formula	symmetry	functional	volume per atom [Å³ per atom]
tetragonal BiCaK	P4/nmm, No. 129	DFT (PBE)	41.6
cubic RhLi2Sb	F-43m, No. 216	DFT (r2SCAN)	15.1